Computed values

evGW0@r²SCAN gives Ti2Ca2S3O3 [Fmm2] a theoretical direct gap E_g,dir of 2.170 eV.

PET-OMat-S (machine-learned potential) predicts that Cd5S2SeTe2 [I4mm] (at 2 GPa) has an average volume per atom of 24.1 Å³/atom.

MACE-MPA-0 (machine-learned potential) predicts that SnMgS3 [C2/c] has a formation energy of -0.73 eV atom⁻¹.

mBJ predicts that MgB2SiN4 [I-42m] (remark: doubtful) has a harmonic mean of the directional hole effective masses of 1.859 m0.